Simulation summary

When NaCoAsO4 in R-3 is calculated with r2SCAN+U, the electron mass (in the ab plane) is 0.41 m_e and the electron mass (along c) is 0.56 m_e.

When Na2HfI6 in R-3 is calculated with r2SCAN+rVV10, the electron mass (in the ab plane) is 1.8 m_e and the electron mass (along c) is 11 m_e.